DFT results

Within HSE06 on r2SCAN geometries, an O atom (bonded to 2 In, 1 Ga and 1 Zn; 2.61 Å from the defect) at an O vacancy holding one H (charge +1; as H on metal; the missing O was bonded to 1 In, 2 Ga and 1 Zn; nearest metals Ga at 1.9 Å, Zn at 2.1 Å, In at 2.3 Å, Ga at 2.5 Å and Ga at 2.9 Å) in a-InGaZnO4 (remark: such values missed their lab check; a learned potential made the glass) is found to have a ¹⁷O C_Q of 5.72 MHz.